Computed values

wurtzite GaN, phosphorus atom occupying a nitrogen lattice site adjacent to an interstitial hydrogen atom, charge 0, spin 1/2, about Cs symmetry, nucleus: Ga with 3 N at 1.93 Å and 1 P at 2.22 Å, 2.51 Å from the atom with the most spin, mean of 2 alike / HSE06 (remark: this charge is never the stable one; the isotropic part lacks core polarization) / ⁶⁹Ga isotropic hyperfine coupling: 111 MHz / ⁶⁹Ga anisotropic hyperfine parameter b (A∥ = a + 2b): 7.47 MHz